DFT results

| Compound | Space group | System | Functional | Remark | Result |
|---|---|---|---|---|---|
| Br2 adsorbed on amorphous HfO2 with 6.7 OH per nm² | - | coverage 0.84 per nm², intact | r2SCAN+rVV10 | not checked against measurements; one small patch, and a learned potential made the glass | energy of adsorption, negative when adsorption is favorable -0.84 eV |
| methylated amorphous SiO2 as a model for SiOCH, with 2.8 Si–CH3 nm⁻² and 1.4 OH nm⁻² | - | reaction [C4H12NSi]* + Ru(chd)(CO)3 → [C4H12NSi]Ru(chd)(CO)2* + CO (Ru(chd)(CO)3 = tricarbonyl(1,3-cyclohexadiene)ruthenium) at a full inhibitor layer of bis(dimethylamino)dimethylsilane (bound by SiMe2(NMe2)2 + H* → SiC4H12N* + C2H7N; 0.7 per nm²), A = 1.45 nm² per cell | rev-vdW-DF2//r2SCAN+rVV10 | not checked against measurements; an unconfirmed saddle; one patch of a glass that a learned potential made; the slab may have a lower form | transition-state level, with the zero of energy at the separated reactants 1.31 eV; barrier height measured from the adsorbed state 1.87 eV |
| dissociative ionization of gas-phase AlH2F by electron impact to give AlHF⁺ + H + 2e⁻ | - | - | CCSD(T)//ωB97X-D3(BJ) | not checked against measurements | thermochemical threshold E_th(0 K) 11.31 eV |
| *Mo(HCl)(NH)Cl4 → *Mo(NH)Cl4 + *HCl on β-Mo2N(001) (Mo/N-terminated) | - | - | r2SCAN+rVV10//rev-vdW-DF2 | the same calculation in rev-vdW-DF2 missed its lab check; may include the slab's own magnetism | energy barrier for the surface reaction from the adsorbed initial state 0.87 eV |
| bare amorphous InGaZnO4 substrate | - | O atom (bonded to C, and to Zn of the surface) of intact adsorbed acetic acid, surface coverage 0.86 nm⁻² | HSE06 ΔSCF on r2SCAN+rVV10 geometries | its lab check passed, but had no case like this; one small patch, and a learned potential made the glass; at best metastable, as a reacted form is lower | oxygen 1s ionisation energy referred to the adsorbate-free surface's vacuum level after calibration against a single measured line 538.02 eV; O 1s CLS relative to the substrate component 1.97 eV |
| a-Si3N4 with 4.3 NH2/nm² and 4.3 NH/nm² | - | reaction C3H7Cl2Si* + H* → C3H8 + Cl2Si* at a full inhibitor layer of trichloro(propyl)silane (bound by Si(nPr)Cl3 + H* → SiC3H7Cl2* + HCl; 2.6 per nm²), A = 1.16 nm² per cell | transition-state theory on HSE06-D3(BJ)//r2SCAN+rVV10 | r2SCAN+rVV10 missed its lab check on layers' densities and losses; its edge-sharing tetrahedra may be unusually reactive; one patch of a glass that a learned potential made; the loss may only thin the layer; the slab has a lower form; with estimated vibrations | log10 of the net turnover frequency in s⁻¹ at 150 °C, neglecting competing reactions -25.5; log10 of the net turnover frequency in s⁻¹ at 250 °C, neglecting competing reactions -18.0; log10 of the net turnover frequency in s⁻¹ at 350 °C, neglecting competing reactions -13.0; log10 of the net turnover frequency in s⁻¹ at 450 °C, neglecting competing reactions -9.3 |
| Si(100)-(2×1):H with one H on each dimer atom | - | etch step (*Si)2(*SiH)SiH + HBr(g) → (*Si)(*SiH)SiHBr + *SiH (HBr breaking the Si-Si back bond), surface area of 1.18 nm² per cell | r2SCAN+rVV10 | not checked against measurements | adsorption energy before reaction (negative if bound) -0.17 eV; reaction energy from the separated reactants to the product -0.26 eV |
| surface reaction SiICH3(a) → SiCH3(a) + I(a) on the Si termination of hexagonal MoSi2(10-11) | - | - | RPBE//rev-vdW-DF2 | not checked against measurements; the surface itself rearranges | energy change of the surface reaction, each species adsorbed on its own -0.57 eV |
| W(110) (clean surface) | - | reaction [C4H10O3P]H* + Mo(NtBu)2(NMe2)2 → [C4H10O3P]Mo(NtBu)2(NMe2)* + HNMe2 (Mo(NtBu)2(NMe2)2 = bis(tert-butylimido)bis(dimethylamido)molybdenum) at a full inhibitor layer of butylphosphonic acid (bound by BuPO3H2 → PC4H10O3* + ½ H2; 5.4 per nm²), supercell area 1.48 nm², p_gas = 10 Pa | transition-state theory on r2SCAN+rVV10 | not checked against measurements; from a constrained structure, not a true saddle; with estimated vibrations | activation energy of the reaction from the adsorbed state, from the local Arrhenius slope at 250 °C 5.31 eV; base-10 logarithm of the Arrhenius A factor for reaction from the adsorbed precursor state in s⁻¹ at 250 °C 9.3; log10 k_fwd (k_fwd in s⁻¹, adsorbed reactant) at 250 °C -41.9; log10 of the reactive sticking probability at 250 °C -55.7 |
| zinc-blende GaAs | F-43m | interstitial Mo | G0W0@r2SCAN + r2SCAN relaxation energies | a lower state may be missing; spin-orbit coupling matters here, and is left out; less sure for a partly filled d or f shell; not converged with the cell's size; not checked against measurements | ε(+/0) − E_v 0.82 eV |
| N at the coincidence interface of Ru(0001) with N-terminated wurtzite AlN(000-1) | - | one solute atom per 0.76 nm², matched at 4:3 surface cells, rotated by 30°, AlN strained by 0.5% and 0.5% | PBEsol | the same calculation in r2SCAN missed its lab check; an idealized interface, with no sites tried inside the AlN | ΔW_sep per solute atom (Rice-Wang), solute on the Ru fracture surface, negative for embrittlement -2.62 eV |
| GaN (P63mc) with Mg on 1.39% of the Ga sites (6.1×10²⁰ cm⁻³) | - | periodic array of neutral dopants, at the undoped r2SCAN lattice | r2SCAN | the same calculation in HSE06 missed its lab check | Δm*_opt/m*_opt due to SOC (undoped host, rigid bands, same p) 0.0 % |
| a-In-Zn-O (cation ratio In:Zn = 1:3) | - | O atom (bonded to 1 In and 3 Zn; to 2 In and 2 Zn without the defect; 2.48 Å from the defect) at interstitial H (charge -1; as a hydroxyl; nearest metals Zn at 2.4 Å, Zn at 2.5 Å, Zn at 2.6 Å, Zn at 2.6 Å and Zn at 2.7 Å) | r2SCAN | such values missed their lab check; a learned potential made the glass; it may ionize in a larger cell; metals trap two of the electrons, and in HSE06 such forms are almost never as stable as charge +1 | NQCC C_Q for ¹⁷O 1.90 MHz; quadrupolar asymmetry parameter η_Q 0.53 |
| SnH2(CF3) + H⁺ dissociation channel of isolated SnH3(CF3)⁺ | - | - | ωB97M-V//ωB97X-D3(BJ) | not checked against measurements | dissociation energy at 0 K 6.77 eV |
| adsorbed CH2OH on Ir(111) with preadsorbed F at 3.9 atoms/nm² | - | in-plane cell area 1.03 nm² | r2SCAN+rVV10//rev-vdW-DF2 | the same calculation in rev-vdW-DF2 missed its lab check on clean surfaces | formation energy relative to CH4(g), H2O(g) and H2(g) -0.04 eV; change in adsorption energy relative to the clean surface (positive = weaker binding) -0.72 eV |
| free pair of neutral nitrogen and indium atoms | - | state: lowest found, energy reference: free atoms | scalar-relativistic Hartree-Fock | not checked against measurements | V(r = 0.15 Å) 11220.5 eV; V(r = 0.2 Å) 6551.3 eV; V(r = 0.25 Å) 4075.5 eV; V(r = 0.3 Å) 2667.1 eV; V(r = 0.35 Å) 1835.1 eV; V(r = 0.4 Å) 1317.3 eV |
| aqueous Si–N hydrolysis of the Si(NH2)F2-NH2 cluster model of SiN_x with water as the attacking species | - | associative reaction in pure water with 3 more waters included explicitly | ωB97M-V/C-PCM//B3LYP-D4 | this method missed its lab check | ΔG of the reactant complex vs. separated reactants (25 °C) 24.5 kJ mol⁻¹; G_rel of the 1st intermediate (adduct, T = 25 °C, referenced to separated reactants) 37.9 kJ mol⁻¹; Gibbs free energy of the second intermediate (adduct) relative to the separated reactants at 25 °C 48.1 kJ mol⁻¹; free energy of adduct intermediate IM3 with respect to the isolated reactants at 25 °C -27.1 kJ mol⁻¹; G(TS4) − G(separated reactants) for Si-N cleavage at 25 °C -10.2 kJ mol⁻¹; ΔG(separated reactants → product complex) at 25 °C -71.6 kJ mol⁻¹ |
| ordered Hf0.5Zr0.5O2 | Pc | point defect Ti_Hf, polar orthorhombic phase, Hf and Zr in alternate (001) planes, charge +1, spin 1/2, about C1 symmetry, nucleus: Zr with 7 O at 2.03 to 2.29 Å, 2.29 Å from the atom with the most spin | HSE06 | hardly checked against measurements for such a metal; a lower, rearranged state exists; the isotropic part is numerically unsure by about 3 MHz; the isotropic part lacks core polarization | zirconium-91 principal hyperfine coupling (smallest in magnitude) 2.90 MHz; intermediate-magnitude principal value of the ⁹¹Zr hyperfine tensor 4.69 MHz; ⁹¹Zr hyperfine interaction tensor eigenvalue of greatest magnitude 4.99 MHz |
| trigonally bonded (sp²) a-BN | - | one H2 molecule | rev-vdW-DF2 on r2SCAN+rVV10 geometries | not checked against measurements; the glass is a bond-switching model; for the intact gas, which may also react with the glass | ΔE_sol (free gas → lowest-energy site, negative if exothermic, median over 5 cells) -0.18 eV |
| tetragonal P42/nmc phase of ZrO2 with Mo substituting on 6.25% of the cation sublattice, charge-balanced by vacancies on 3.12% of the cation sites | - | fully relaxed, single Zr29Mo2O64 SQS | r2SCAN+rVV10 | not checked against measurements; the tetragonal cell is distorted, and is tetragonal only on average | average ion-clamped dielectric constant ε_∞ 5.15 |
| loss of one Br atom from adsorbed AlHBr to the surface, forming AlH* and Br*, on Al-terminated Al3Ta(110) | - | - | rev-vdW-DF2 | this method missed its lab check | energy barrier for the surface reaction from the adsorbed initial state 0.46 eV |
| Si32P4O74 model of phosphosilicate glass with one phosphorus atom per eight silicon atoms | - | one NH3 molecule, at the TS, bottleneck of one cell, ring = 7 Si + 7 O, d(bottleneck center–nearest atom) = 2.44 Å in the unperturbed host, guest–host d_min = 2.03 Å for H···O | r2SCAN+rVV10 | the glass is a bond-switching model | highest harmonic eigenfrequency of the guest with the glass immobilised 3650 cm-1; guest harm. vib. freq. (2nd highest, glass fixed) 3590 cm-1; 3rd highest harmonic normal-mode frequency of the gas species with the glass network fixed 3470 cm-1; 4th highest harmonic frequency of the guest (host atoms fixed) 1660 cm-1; 5th highest harmonic frequency of the guest (host atoms fixed) 1640 cm-1; 6th highest harmonic frequency of the guest (host atoms fixed) 1060 cm-1 |
| bare RuAl (110) substrate | - | Cl atom (bonded to W, and to Al and Ru of the surface) of intact adsorbed WOCl4, surface coverage 1.00 nm⁻² | PBEsol ΔSCF on r2SCAN+rVV10 geometries | its lab check passed, but had no case like this; at best metastable, as a reacted form is lower | Cl 2p3/2 core-level binding energy relative to E_F (calibrated against one experimental peak) 198.64 eV |
| CH2CO(ads) → CH2(ads) + CO(ads) on Mo(321) | - | - | rev-vdW-DF2 | not checked against measurements | energy change of the surface reaction, each species adsorbed on its own -0.01 eV |
| beta-Ga2O3 | C2/m | interstitial O, in its lowest form at each charge | r2SCAN | not checked against measurements | lowest eigenvalue of the elastic dipole tensor in charge state 0 (positive for lattice expansion) 5.2 eV; intermediate eigenvalue of the elastic dipole tensor in charge state 0 (positive for lattice expansion) 10.2 eV; P_1 in the 0 charge state (elastic dipole principal values ordered P_1 ≥ P_2 ≥ P_3, positive for dilatation of the crystal) 16.0 eV |
| the gas-phase dissociation SeH(tBu) → Se(tBu) + H | - | - | PBE0-D3(BJ)//ωB97X-D3(BJ) | not checked against measurements | 0 K bond dissociation energy 3.15 eV |
| [Y(NO3)(H2O)7]²⁺(aq) | - | capped square antiprismatic, singlet, ligand bound by 2 O; ligand, in any protonation state: nitrate | ωB97M-V/SMD//B3LYP-D4 with no outer waters | - | HOMO energy -10.902 eV; lowest unoccupied MO energy (orbital may be spatially diffuse) 0.310 eV; solvation energy from a continuum solvent model -1025.5 kJ mol⁻¹; total dipole moment (COM origin) 25.01 D |
| GaBr⁺ → Br⁺ + Ga (gas phase) | - | - | ωB97M-V//ωB97X-D3(BJ) | not checked against measurements | dissociation energy at 0 K 6.19 eV |
| substitutional fluorine impurity (F_O) in amorphous In-Ga-Zn-O of composition In:Ga:Zn = 4:1:1 | - | E_F = E_C, relative to ½F2 and ½O2, O site with In neighbors at 2.12, 2.15, 2.17 and 2.20 Å in the pristine host | HSE06 | a learned potential made the glass; not checked against measurements; one site in one model | E_f (q = +1) -0.98 eV |
| CH3C(C)C(CH2)CH3 adsorbed on Ru(0001) | - | - | optB88-vdW//rev-vdW-DF2 | the same calculation in rev-vdW-DF2 missed its lab check | ΔE_f [CH4(g)/H2(g) reference] 3.90 eV |
| interstitial H in a stack of amorphous HfO2 and amorphous SiO2 between TiN(001) electrodes with 1.7 more O per nm² | - | 10.9 Å from the electrode's outer plane at interface 1 (with the amorphous HfO2) and 1.4 Å from the boundary between the oxides, in the amorphous HfO2, 8.6×10¹³ per cm² | r2SCAN | one site in one model; the charge is unsure | defect charge state q at the Fermi level of the electrode -1 e |
| gas-phase reaction cyclo[CH(CH2CH3)CH2CH2CH2CH2CH2] → cyclo[CH2CH2CH2CH2CH2CH] + C2H5 | - | - | a collision-limit estimate on CCSD(T)//PBE0-D3(BJ) with Lindemann falloff | not checked against measurements | decadic logarithm of the maximum rate coefficient in s⁻¹ at 300 °C in 100 Pa of N2 -12.6 |